According to DD-PBE0 on HSE06 geometries, phosphorus at the silicon position in sinoite (disilicon dinitride oxide) (charge 0, spin 1/2, about C1 symmetry, nucleus: N with 2 Si at 1.71 Å and 1 P at 1.81 Å, 1.81 Å from the atom with the most spin) (remark: this charge is never the stable one) has an isotropic part of the nitrogen-14 hyperfine tensor of 81.4 MHz, a ¹⁴N anisotropic hyperfine constant b (A∥ = a + 2b) of 10.1 MHz, a ¹⁴N NQCC of -2.57 MHz and a Voronoi spin population of the atom of 0.211 electrons. According to r2SCAN-D4/SMD//B3LYP-D4, HF₂⁻-induced Si–Si cleavage of Si(OH)₃-SiH₃ in water (cluster model for Si) (6 further explicit waters, etchant at 1 mol/L, associative path) (remark: this method missed its lab check) has a free energy of the pre-reaction complex with respect to the isolated reactants at 25 °C of 9.0 kJ mol⁻¹, a G(TS1) − G(separated reactants) for Si–F formation at 25 °C of 49.7 kJ mol⁻¹, a Gibbs free energy change for forming the intermediate adduct from the separated reactants at 25 °C of 36.5 kJ mol⁻¹, a Gibbs free energy of TS2 (Si–Si cleavage with 2 H transfers) relative to the separated reactants at 25 °C of 58.7 kJ mol⁻¹ and a Gibbs energy ΔG of the post-reactive complex relative to the reactants at infinite separation (25 °C) of -105.6 kJ mol⁻¹. According to transition-state theory on rev-vdW-DF2//r2SCAN+rVV10, the reaction [CHO2]* + Ru(EtCp)2 → EtCp* + [CHO2]Ru(EtCp) (Ru(EtCp)2 = bis(ethylcyclopentadienyl)ruthenium) at a full inhibitor layer of HCOOH (bound by HCOOH + OH* → CHO2* + H2O; 1.4 per nm²) on methylated amorphous SiO₂ with 2.8 Si-CH₃/nm² and 1.4 OH/nm² (model of SiOCH) (1.45 nm² cell, gas at 10 Pa) (remark: not checked against measurements; from a constrained structure, not a true saddle; one patch of a glass that a learned potential made; the slab may have a lower form; with estimated vibrations) has an Arrhenius Ea of the reaction from the adsorbed state at 250 °C of 3.23 eV, a log10 of the rate constant from the adsorbed state in s⁻¹ at 250 °C of -17.9, a log kb (base 10, backward reaction, s⁻¹) at 250 °C of 2.6 and a log10 of the reactive sticking coefficient at 250 °C of -31.3. According to HSE06 (relaxed in HSE06), Cl at an interstitial site in amorphous Ga-Zn oxide (Ga:Zn = 5:1 at. ratio) (at a site where it rests at charge -1 as a chloride ion, with Cl bonded to Ga at 2.28 Å, Ga at 2.60 Å, Fermi level at the conduction band minimum, against ½Cl2) (remark: a learned potential made the glass; not checked against measurements; one site in one model) has an energy required to form the defect in charge state -1 of -1.02 eV. At the DFT-r2SCAN level, a free-standing 0.88 nm thick (111) film of Rh (rhodium metal) in Fm3̄m (4 atomic layers, 300 K, current along [1-21]) (remark: not checked against measurements; its moments are unsure) shows a conductance per unit width in the ballistic limit (Fermi energy shifted by -0.2 eV) of 22.4 G₀/nm, a conductance per unit width in the ballistic limit (Fermi energy shifted by -0.1 eV) of 22.0 G₀/nm, a conductance per unit width in the ballistic limit (Fermi energy shifted by +0.1 eV) of 19.8 G₀/nm and a conductance per unit width in the ballistic limit (Fermi energy shifted by +0.2 eV) of 19.5 G₀/nm. According to r2SCAN molecular dynamics, a recoiling Si atom in Si₃N₄ (silicon nitride) (β-Si3N4 structure, bonded to 4 N, 182-atom cell at 0 K, kicked along [-0.9 -0.1 1 -0.09], 56° from pointing at a bonded neighbour, on a line that passes 1.3 Å from the N atom 3.0 Å ahead) has a maximum displacement of the primary knock-on atom after a recoil of 88.7 eV of 10.28 angstrom. According to transition-state theory on r2SCAN+rVV10, the reaction HfCp(NMe2)3 → Hf(C5H5)(NMe2)2* + NMe2* (HfCp(NMe2)3 = (cyclopentadienyl)tris(dimethylamido)hafnium) at a full inhibitor layer of aniline (bound by aniline → C6H6N* + ½ H2; 1.9 per nm²) on clean (0001) facet of Ru (1.57 nm² cell, gas at 10 Pa) (remark: not checked against measurements; an unconfirmed saddle; with estimated vibrations) has a log₁₀ of the net reaction rate per surface site (s⁻¹) at 150 °C, side reactions ignored of -19.7, a log₁₀ of the net reaction rate per surface site (s⁻¹) at 250 °C, side reactions ignored of -17.3 and a log₁₀ of the net reaction rate per surface site (s⁻¹) at 350 °C, side reactions ignored of -15.6. At the PBE0-D3(BJ) level, the gas-phase reaction Si(CH3)3(N(C(CH3)(NCH3))(CH3)) → HMe-amd + Si(CH2)(CH3)2 (HMe-amd: N,N'-dimethylacetamidine) (remark: not checked against measurements) shows an enthalpy change for the reaction at 298 K of 264.1 kJ mol⁻¹ and a ΔS_rxn (298 K, 1 bar) of 180 J/(mol K).